Calculated properties

Calculations on tetragonal Fe₂CaSi₂ (I4/mmm, No. 139) with HSE12s yield a total magnetic moment per atom of 1.13 μB/atom.
Calculations on a neutral boron self-interstitial in tetragonal Al₂FeB₂ (P4/mbm, No. 127) (40-atom supercell, elemental reference states) with PET-OMat-S (machine-learned potential) yield a formation enthalpy of 1.69 eV.